| formula | functional | remark | dissociation enthalpy at 298 K [kJ/mol] | Gibbs energy of reaction at 298 K and 1 bar [kJ/mol] | Gibbs energy of reaction at 500 K and 1 bar [kJ/mol] | Gibbs energy of reaction at 700 K and 1 bar [kJ/mol] |
|---|---|---|---|---|---|---|
| the gas-phase reaction [IrCl(PF3)2]2 → 2 IrCl(PF3)2 | ωB97M-V//PBE0-D3(BJ) | not checked against measurements | 238.9 | 179 | 137 | 95 |